DFT results

Crystal; Space group; Case; Method; Remark; Result
HfZrO4; Pc; Na migration by the interstitial mechanism, an ordered alloy, path: the lowest for long-range travel along one line, charge +1; HSE06 hybrid DFT; "a rival form or path lies close; not checked against measurements"; "migration volume (positive if pressure raises the barrier) 4.8 Å³; slope of the migration barrier with tensile biaxial strain in the (001) plane -157 meV/%; slope of the migration barrier with tensile strain under uniaxial stress along [100] -112 meV/%"
adsorbed SiHCl on Si-terminated tetragonal MoSi2(112); -; -; RPBE//rev-vdW-DF2; the same calculation in rev-vdW-DF2 missed its lab check; formation energy (against SiH4(g), HCl(g) and H2(g)) -0.90 eV
β-Si3N4 (0001) with surface densities of 6.0 nm⁻² for NH2 and 6.0 nm⁻² for NH; -; "surface N atom (bonded to 2 Si, and to Hf of the adsorbate; 1.5 Å below the adsorbate-free surface's top heavy atom) beside the adsorbed product of the step Hf-N-H* + AlCl3 → Hf-N-AlCl2* + HCl (earlier: HfCl4 binds at N-H and loses Cl as HCl, then NH3 replaces the grafted group's Cl with NH2, releasing HCl (three times)), coverage 0.67 per nm²"; r2SCAN ΔSCF on r2SCAN+rVV10 geometries; "its lab check passed, but had no case like this; the product may have lower forms"; "core-level N 1s binding energy (from the vacuum level of the adsorbate-free surface, calibrated to one measured line) 399.48 eV; core-level N 1s binding-energy shift (relative to the substrate's own line) -0.94 eV; initial-state part of the N 1s shift (relative to the substrate's own line) -0.85 eV; final-state (screening) part of the N 1s shift (relative to the substrate's own line) -0.09 eV"
aqueous cleavage of the Sn-O bond of Sn(OH)3-OZn(OH)(H2O)2 (a cluster model of an oxide of In, Ga, Zn or Sn, such as IGZO or ITO) by HCl; -; 3 further explicit waters, etchant at 1 mol/L, its parts already together, an alternative to the lowest path found, a path on which the metal first binds the new group; r2SCAN-D4/SMD//B3LYP-D4; "this method missed its lab check; the metal has fewer neighbors than in many solids, so may react far more easily than its film; the metal may hold too few waters; ωB97M-V's barriers on metals are below measured ones; forms with a further bridge, which can be much lower, were left out"; Gibbs energy barrier at 25 °C (largest rise from the reactants or any minimum reached first) 61.3 kJ/mol
a-TiO2 with a surface OH coverage of 4.1 per nm²; -; MoOCl4 adsorbed, 1.46 nm² cell; ωB97M-V//r2SCAN+rVV10; "not checked against measurements; one patch of a glass that a learned potential made"; molecular adsorption energy (negative if bound) -1.28 eV
decomposition of surface-bound cyclo[CH(SiCl3)CHCHCHCH] to surface cyclopentadienyl and surface SiCl3 on Mo3Si(110) terminated by Si; -; -; RPBE//rev-vdW-DF2; not checked against measurements; reaction energy (each species adsorbed separately) -0.92 eV
4H-SiC(000-1), with one H on each top C atom; -; -; r2SCAN+rVV10; a thin slab's edges, which may be those of its other face; valence band maximum relative to the vacuum level -4.08 eV
product complex (PC) for the ligand exchange Hf(CH3O)4(g) + Si2H6(g) → HfH(CH3O)3(g) + CH3OSiH2SiH3(g); -; singlet; r2SCAN-D4//ωB97X-D3(BJ); not checked against measurements; enthalpy at 298 K relative to the separated reactants 23.8 kJ/mol
(-111) facet of monoclinic HfO2 hydroxylated to 2.3 terminal and 2.3 bridging OH sites per nm²; -; "band of the bend of CH bonded to two C (mixed with the bend of NH bonded to C and Hf; C-C stretch of CH bonded to two C; the 3rd highest in wavenumber of 9 such; one mode per cell) at the reacting site after the step OH* + aniline → NHPh* + H2O, 1.3 nm² cell"; GGA-PBEsol; "such values missed their lab check in r2SCAN+rVV10; the product may have lower forms"; harmonic wavenumber 1290 cm-1
(110) face of silicon capped with hydrogen atoms; -; "reaction Si2H6(g) + H* → Si2H5* + H2(g) (exchange with a surface group; the molecule's Si atom gives one of its own H atoms to the leaving group, and takes the surface's) at a surface Si atom, 1.25 nm² cell"; transition-state theory on ωB97M-V//r2SCAN+rVV10; not checked against measurements; "log10 of the rate of crossing the barrier in s⁻¹ (from the gas at 1 Torr, per free site, 400 °C) -10.5; log10 of the rate of crossing the barrier in s⁻¹ (from the gas at 1 Torr, per free site, 600 °C) -7.1; log10 of the rate of crossing the barrier in s⁻¹ (from the gas at 1 Torr, per free site, 800 °C) -5.0; log10 of the rate of crossing the barrier in s⁻¹ (from the gas at 1 Torr, per free site, 1000 °C) -3.4; log10 of the rate constant of crossing the barrier in s⁻¹ (from the adsorbed state, 400 °C) -2.7; log10 of the rate constant of crossing the barrier in s⁻¹ (from the adsorbed state, 600 °C) 1.0"
surface reaction Ni(cyclo[CCHCHCHCH])(NO)_ads → Ni(NO)_ads + cyclo[CCHCHCHCH]_ads on Ni(111); -; -; r2SCAN+rVV10//rev-vdW-DF2; "the same calculation in rev-vdW-DF2 missed its lab check; a ligand is bound by another atom than usual; close to its periodic image, so may depend on the cell's size"; activation barrier from the adsorbed reactant 1.16 eV
rutile tin(IV) oxide; -; In-for-Sn substitution (In_Sn), in its lowest form at each charge; HSE06 hybrid DFT; not checked against measurements; "change in formation energy at a hydrostatic volume change of -1.5% (charge -1, Fermi level at the valence band top) 96 meV; change in formation energy at a hydrostatic volume change of +1.5% (charge -1, Fermi level at the valence band top) -94 meV; change in formation energy at -2% biaxial strain in the (001) plane (charge -1, Fermi level at the valence band top) 158 meV; change in formation energy at +2% biaxial strain in the (001) plane (charge -1, Fermi level at the valence band top) -138 meV; change in formation energy at -1% strain under uniaxial stress along [100] (charge -1, Fermi level at the valence band top) 17 meV; change in formation energy at +1% strain under uniaxial stress along [100] (charge -1, Fermi level at the valence band top) -14 meV"
CHCHCHCHCC adsorbed on Mo/N-terminated β-Mo2N(001); -; -; rev-vdW-DF2; this method missed its lab check; formation energy (against CH4(g) and H2(g)) 5.51 eV
antipolar Pbca Hf0.5Zr0.5O2 co-doped with 3.12% La and 3.12% Al on the cation sublattice and charge-compensated by 1.56% vacancies on the O sublattice; -; stress-free, one quasi-random Hf15Zr15LaAlO63 cell; r2SCAN+rVV10; -; "mean Bader charge of La 2.13 e; mean Bader charge of Hf 2.72 e; mean Bader charge of Zr 2.69 e; mean Bader charge of Al 2.59 e; mean Bader charge of O -1.36 e"
neutral Xe atom interacting with a neutral Pb atom in vacuum; -; lowest electronic state found; scalar-relativistic r2SCAN; -; "highest occupied orbital energy (0.9 Å apart) -2.39 eV; highest occupied orbital energy (1 Å apart) -2.71 eV; highest occupied orbital energy (1.1 Å apart) -3.00 eV; highest occupied orbital energy (1.2 Å apart) -3.23 eV; highest occupied orbital energy (1.3 Å apart) -3.41 eV; highest occupied orbital energy (1.4 Å apart) -3.52 eV"
amorphous oxide with a metal composition of In:Ga:Zn = 3:1:1; -; "O atom (neighbours In at 2.01 Å (which has 5 O), In at 2.08 Å (6 O), In at 2.16 Å (5 O); 2.69 Å from the defect) at an O vacancy (charge +2; the missing O was bonded to 2 In and 2 Zn; nearest metals Zn at 2.2 Å, In at 2.4 Å, In at 2.5 Å, Zn at 2.7 Å and Ga at 3.4 Å)"; LAK on r2SCAN geometries; "such values missed their lab check; a learned potential made the glass"; "quadrupole coupling C_Q of ¹⁷O 4.42 MHz; field-gradient asymmetry η 0.53"
RuI(g) + e⁻ → Ru(g) + I⁻(g); -; -; PBE0-D3(BJ)//ωB97X-D3(BJ); "not checked against measurements; an atom's spin-orbit lowering may be too small"; thermochemical threshold energy at 0 K -0.39 eV
clean Si(001)-2×1, with one Ga atom just under the site; -; reaction SiH3CH3(g) → SiH2CH3* + H* (dissociative adsorption) at the two atoms of one dimer (bare Si and bare Si), 2.36 nm² cell; RPBE//r2SCAN+rVV10; r2SCAN+rVV10 missed its lab check on barriers; "activation barrier (from the adsorbed state) 0.24 eV; transition-state energy (relative to the separated reactants) 0.33 eV; reverse barrier 1.95 eV; overall barrier (largest rise from any state to a later one) 0.33 eV"
α-molybdenum(IV) telluride; -; Re-for-Mo substitution (Re_Mo); r2SCAN+rVV10; -; "Bader charge of the Re atom (defect charge +1) 0.17 e; Bader charge of the Re atom (defect charge 0) 0.18 e"
amorphous oxide with a metal composition of In:Ga:Zn = 1:2:1; -; "11 non-hydroxyl O atoms (those within 4 Å of the defect) at interstitial H (charge +1; as a hydroxyl; nearest metals Ga at 2.4 Å, Zn at 2.7 Å, In at 2.7 Å, Ga at 2.8 Å and In at 3.0 Å)"; r2SCAN meta-GGA; "not checked against measurements; a learned potential made the glass; without the cell's charged background, about 0.2 eV higher per unit of positive charge"; mean initial-state O 1s binding-energy shift (relative to the same atoms without the defect) 0.15 eV
hydroxylated wurtzite ZnO(0001) surface with a bridging OH density of 5.6 nm⁻²; -; reaction O-H* + AlCl3 → O-AlCl2* + HCl (first ligand exchange), 1.08 nm² cell; r2SCAN+rVV10; the polar slab has an unscreened field; "zero-point correction to the activation barrier (from an intermediate) -0.14 eV; zero-point correction to the transition-state energy (relative to the separated reactants) -0.04 eV; zero-point correction to the reaction energy (from the separated reactants to the separated products) -0.05 eV"
the asymmetric 21.8° grain boundary (1 -5 3)/(1 -17 5) (Σ21) in bcc W; -; -; r2SCAN meta-GGA; -; "excess volume per area 0.28 Å; shortest W-W distance 2.46 Å"
aluminium nitride; -; N-on-Al antisite (N_Al), charge +3, spin 1/2, about Cs symmetry, nucleus: Al with 4 N at 1.88 to 1.90 Å, 4.6 Å from the atom with the most spin, mean of 2 alike; r2SCAN on HSE06 geometries; the isotropic part lacks core polarization; "isotropic ²⁷Al hyperfine coupling a 6.29 MHz; axial ²⁷Al hyperfine coupling b (A∥ = a + 2b) 1.35 MHz"
single Ca adatom on the Ca-terminated (111) surface of C15-Al2Ca; -; top atoms shifted to the lowest form found in the cut's own cell; r2SCAN meta-GGA; "not checked against measurements; uses lower magnetic states in which it wasn't relaxed; this form of the face wouldn't be stable in equilibrium"; "Vineyard attempt frequency 1.7 THz; magnitude of the saddle's imaginary frequency 0.7 THz"